DFT results

DFT (r2SCAN) gives NiRuCuZn3 in Amm2, orthorhombic a formation energy of -0.13 eV/atom. r2SCAN+U predicts that Mn3AlO6 in Ia-3, cubic has a net magnetic moment of 0.00 μB/atom. DFT (r2SCAN) gives AgGa2ZrO6 in P2_1/m, monoclinic (remark: the magnetic order is undecided) a net magnetic moment of 0.10 μB/atom. r2SCAN+rVV10 gives CuC5 in P-3m1, trigonal a formation energy of 0.02 eV/atom. DFT (r2SCAN) gives Ba6B41O13 in C2, monoclinic a volume of 10.0 Å³/atom. r2SCAN+rVV10 gives SnSi2O5 in P4/mnc a formation energy of -2.60 eV/atom. DFT (r2SCAN) predicts that the (0 4 1) MnCo2B2 surface in Cmmm, orthorhombic has a surface energy of 1.88 J/m2. r2SCAN+rVV10 gives CoSO3·5H2O in P1, triclinic (remark: the magnetic order is undecided) a largest atomic moment of 2.59 μB, a magnetisation of 0.22 T and a lead of parallel spins over the best other order of 0.0 meV per magnetic atom. DFT (r2SCAN) predicts that VPd2 in C2/c, monoclinic has a bulk modulus of 174 GPa. B3LYP predicts that Ir2WO6 in P2/c, monoclinic has a formation energy of -1.43 eV/atom. r2SCAN+U gives V2B2O5 in Pna2_1, orthorhombic a density of 4.19 g/cm³ and an energy above competing phases of 117 meV/atom. DFT (r2SCAN) predicts that the (0001) ZrMnBe2B2 surface in P-3m1, trigonal has a surface energy of 2.43 J/m2.